First-principles data

formula, space group, theory, result
NbPdAs2, Pnma, r2SCAN, interband ε2 (0.5 eV) 42; interband ε2 (0.75 eV) 38; interband ε2 (1 eV) 37; interband ε2 (1.25 eV) 34; interband ε2 (1.5 eV) 27; interband ε2 (2 eV) 18
Bi(SeO3)Cl, P2_12_12_1, r2SCAN, energy above hull 0.0 meV/atom; cohesive energy 3.54 eV/atom; density 5.45 g/cm³; formation energy with spin-orbit coupling -1.012 eV/atom
ZrCr2, Cmcm, r2SCAN, resistivity times mean free path along worst axis 34.8 ×10⁻¹⁶ Ω m²; spin polarisation of current 10 %
K5PdAuO2, P4/mmm, r2SCAN+rVV10, volume 27.7 Å³ per atom
Tl3Sc2US6, C2/m, r2SCAN, magnetic moment 0.00 μB per atom
BaScIrO6, P312, r2SCAN shifted to the HSE06 gap, refractive index at long wavelengths 2.74; electronic permittivity 7.49; refractive index at 589 nm 2.46; birefringence at long wavelengths 0.645; birefringence at 589 nm 1.269; onset of direct absorption at 1 per μm 1.37 eV
BaGeS3, P2_1/c, r2SCAN+rVV10, electron density of states mass 3.2 m_e; effective density of conduction states at 300 K 1.4e+20 per cm³; distance to the next conduction band 0.04 eV; hole mass 1.5 m_e; hole density of states mass 3.4 m_e; effective density of valence states at 300 K 1.6e+20 per cm³
LiPdInF6, P42nm, r2SCAN, formation energy -2.42 eV per atom
Na2(HPO3F)2·5H2O, C2/c, r2SCAN+rVV10 shifted to the HSE06 gap, onset of direct absorption at 1 per μm 7.67 eV; theoretical onset above band gap 0.35 eV; onset of direct absorption at 10 per μm 9.29 eV; direct absorption at 589 nm 0.00 per μm; efficiency of an ideal solar cell 0.5 μm thick by direct absorption 0.0 %
NaLiFeCl5, C2/c, r2SCAN+U+rVV10, magnetic moment 0.00 μB per atom
Ag2CdSiTeSe3, Cm, r2SCAN+rVV10, bulk modulus 48 GPa
Sr2LaPd9, P6_3/mmc, r2SCAN, mean Bader basin volume (Sr) 17.4 Å³; mean Bader basin volume (La) 21.5 Å³; mean Bader basin volume (Pd) 19.4 Å³